Simulation summary

## phosphorus impurity at a Σ13 (320)/[001] symmetric tilt grain boundary in face-centered cubic copper, GB solute coverage = 1.45 atoms nm⁻²
DFT-PBEsol results
remark: the same calculation in r2SCAN missed its lab check
segregation energy at the most stable site, relative to the most stable site in bulk Cu (negative = bound): -0.77 eV